r2SCAN+SOC gives BaSrZn2In2 (P-3m1) an E_f of -0.4 eV atom⁻¹.

rVV10 predicts that BiTeF (P3m1) (+0.8% uniaxial strain parallel to [11-20]) (remark: without LO-TO splitting) has an ω_max(Γ) of 165 cm⁻¹.

PBEsol gives HgMg3Te2Se2 (Cmm2) an electron effective mass of 0.12 m₀.

PBEsol predicts that MgZn3Hg2S5Se (Cm) has a lowest zone-center optical phonon frequency (negative if imaginary) of 18.66 cm⁻¹.